Simulation summary

Within transition-state theory on optB88-vdW//r2SCAN+rVV10 (no better than guessing on published processes), the initial uptake of HfCl4 after the inhibitor (dimethylamino)trimethylsilane (100 Pa; a full layer wherever it stays) on TiN(111) bearing a full monolayer of O on the next N sites, one third of them capped with H, vs. amorphous SiO₂ at 4.1 OH/nm² (10 Pa precursor partial pressure) (remark: r2SCAN+rVV10 missed its lab check on sticking probabilities; first steps on ideal surfaces, not a film's selectivity; one patch of a glass that a learned potential made; the slab has a lower form; this approach missed its lab check on selectivity; uptake on SiO2 may be too high; uptake on oxidised TiN is rough) is found to have a base-10 logarithm of the oxidized-TiN-to-SiO₂ uptake rate ratio at 150 °C of 12.7 and a base-10 logarithm of the oxidized-TiN-to-SiO₂ uptake rate ratio at 250 °C of 11.2.